First-principles data

perovskite SrZrO3 with 2 Ga substituting for Zr and 1 O vacancy per 8 formula units, lowest arrangement found, stress-free, space group Amm2, pseudocubic axes a ≤ b ≤ c by PBEsol on r²SCAN+rVV10 geometries (remark: not checked against measurements) → mean Born effective charge Z*aa of Ga 3.87 e, mean Born effective charge Z*bb of Ga 3.87 e, average dynamical effective charge of gallium in the c direction 2.25 e, mean Born effective charge Z*aa of O -2.70 e, mean Born effective charge Z*bb of O -2.70 e, average dynamical effective charge of oxygen in the c direction -2.61 e
alpha-Al2O3, Sn replacing Al (Sn_Al), net spin 0 μB at charge +1 and 1 μB at charge 0 by DFT-HSE06 (remark: one charge is never the lowest (negative U); such values missed their lab check) → emission linewidth at 0 K for hole capture by the 0 charge state 0.73 eV
TiN(111), with a full layer of O in the places of the next N, and H on one O in three, band of the symmetric C-H stretch of CH3 bonded to Si (3 modes per cell) at the reacting site after the step O-H* + SiMe3(NMe2) → O-SiMe3* + HNMe2, 0.9 nm² cell by rev-vdW-DF2 (remark: an idealized termination; the product may have lower forms) → mean length of the bonds involved in the stretch 1.103 Å
reaction vtms* → Si(CH3)2(CHCH2)* + CH3* on Al/Cu-terminated θ-CuAl2(101), vtms: vinyltrimethylsilane, SiC5H12 by RPBE//rev-vdW-DF2 (remark: not checked against measurements) → reaction energy with each species adsorbed separately 0.37 eV
amorphous In-Zn oxide (In:Zn = 1:2), O atom (bonded to 4 Zn at 1.96 to 2.09 Å), defect-free, quenched sample 5 by DFT-r2SCAN (remark: such values missed their lab check; a learned potential made the glass) → ¹⁷O C_Q 2.16 MHz, EFG asymmetry parameter η 0.66
gaseous AlC7H16N in the saturated vapor over solid Al2(C5H10N)2(Me)4 (C5H10N has SMILES [NH-]C1CCCC1), molecular crystal, space group P41212, 4 formula units per primitive cell by r²SCAN+rVV10//rev-vdW-DF2 (remark: the same calculation in rev-vdW-DF2 missed its lab check on differences between like compounds; melting and decomposition are ignored) → mole fraction x at the 1 Torr vapor-pressure temperature 1e-08
amorphous In-Ga-Zn oxide (In:Ga:Zn = 1:3:6), H atom (of a hydroxyl; nearest O at 0.977 and 2.00 Å; its O has Ga at 1.89 Å (which has 4 O), Zn at 2.10 Å (5 O), Zn at 2.21 Å (4 O)) at interstitial H (charge +1; as a hydroxyl; nearest metals Zn at 2.3 Å, Ga at 2.5 Å, Ga at 2.6 Å, Zn at 2.7 Å and Ga at 3.1 Å) by LAK on r²SCAN geometries (remark: such values missed their lab check, which had only other elements; a learned potential made the glass) → electric quadrupole coupling constant C_Q of the ²H nucleus 0.260 MHz, EFG asymmetry parameter η 0.01
SiH2I2 adsorbed on bare bixbyite-structured In2O3(111), coverage 0.56 per nm², intact by rev-vdW-DF2//r²SCAN+rVV10 (remark: not checked against measurements; at best metastable, as a reacted form is lower in r2SCAN+rVV10) → adsorption energy, defined as E(adsorbate/surface) − E(surface) − E(free adsorbate) -0.78 eV